hydroxylated (-111) face of monoclinic-phase HfO2 bearing 2.3 terminal and 2.3 bridging OH groups per square nanometer, N atom (in C7H11NZr; bonded to 2 C and Zr, and to Hf of the surface) of the adsorbed product of the step O-H* + O-Zr(C5H5)(NMe2)2* → (O)2Zr(C5H5)(NMe2)* + HNMe2 (earlier: ZrCp(NMe2)3 binds at O-H and loses NMe2 as HNMe2), at a coverage of 0.76/nm² | PBEsol ΔSCF on r²SCAN+rVV10 geometries (remark: not checked against measurements; the product may have lower forms) | core-level N 1s binding-energy shift (relative to N bonded to 2 C and Zr in gaseous ZrCp(NMe2)3, a mean over 3 such atoms): 0.19 eV
low-cristobalite SiO2 (101) facet terminated by single silanols at 4.9/nm², N atom (in C9H17HfN2O3; bonded to 2 C and Hf; accepting an H bond from O; one of 2 alike) of the adsorbed product of the step O-Hf(C5H5)(NMe2)2* + O3 → O-Hf(C5H5)(NMe2)(NMeCH2-OOOH)* (earlier: HfCp(NMe2)3 binds at O-H and loses NMe2 as HNMe2), at a coverage of 0.61/nm² | r²SCAN ΔSCF on r²SCAN+rVV10 geometries (remark: not checked against measurements; the product may have lower forms) | core-level N 1s binding-energy shift (relative to N bonded to 2 C and Hf in gaseous HfCp(NMe2)3, a mean over 3 such atoms): 0.79 eV | initial-state part of the N 1s shift (relative to N bonded to 2 C and Hf in gaseous HfCp(NMe2)3, a mean over 3 such atoms): 1.27 eV | final-state (screening) part of the N 1s shift (relative to N bonded to 2 C and Hf in gaseous HfCp(NMe2)3, a mean over 3 such atoms): -0.48 eV